[LDA] NbMoS3Se (P3m1): electronic DOS in a window of about ±0.2 eV centered on the Fermi energy = 0.454 states/eV per atom
[PBEsol] W2PtSe2Te4 (P3m1): electronic DOS in a window of about ±0.2 eV centered on the Fermi energy = 0.415 states/eV per atom
[WC] Ru2Co4InAl (R-3m): electronic DOS in a window of about ±0.2 eV centered on the Fermi energy = 0.709 states/eV per atom, spin polarisation near the Fermi level = -26.44 %, largest single-site spin moment (m_max) = 1.535 μB
[optB88-vdW] Cr2PtSe2Te4 (P3m1): electronic DOS in a window of about ±0.2 eV centered on the Fermi energy = 0.416 states/eV per atom, spin polarisation near the Fermi level = 37.84 %, largest single-site spin moment (m_max) = 3.050 μB
[r2SCAN] Al2NiAg (R3m), on the lattice of Co2NiAg: electronic DOS in a window of about ±0.2 eV centered on the Fermi energy = 0.355 states/eV per atom, average Fermi velocity = 6.289 10⁵ m/s
[LDA] ZrSi2 (Fm-3m): electronic DOS in a window of about ±0.2 eV centered on the Fermi energy = 0.947 states/eV per atom, average Fermi velocity = 4.612 10⁵ m/s
[PBEsol] LiCuPbN2 (P-4m2), at 8 GPa (remark: doubtful): electronic DOS in a window of about ±0.2 eV centered on the Fermi energy = 0.126 states/eV per atom
[vdW-DF2] BaSrHfNbO6 (Pmmm): electronic DOS in a window of about ±0.2 eV centered on the Fermi energy = 0.315 states/eV per atom
[r2SCAN] AgCu4 (C2/m): electronic DOS in a window of about ±0.2 eV centered on the Fermi energy = 0.287 states/eV per atom
[LDA] CdNiO2 (R-3m) (remark: doubtful): electronic DOS in a window of about ±0.2 eV centered on the Fermi energy = 0.145 states/eV per atom, spin polarisation near the Fermi level = 23.91 %
[PBE] TiMoN2 (P-3m1), +1.5% biaxial strain in the (0001) plane (remark: doubtful): electronic DOS in a window of about ±0.2 eV centered on the Fermi energy = 0.333 states/eV per atom
[r2SCAN] PtNi3GeSi3 (Pm), uniaxially strained by -1.5% along [001]: electronic DOS in a window of about ±0.2 eV centered on the Fermi energy = 0.285 states/eV per atom, E_strained − E_unstrained = 1.518 meV per atom, uniaxial stress (tension positive) = -2.467 GPa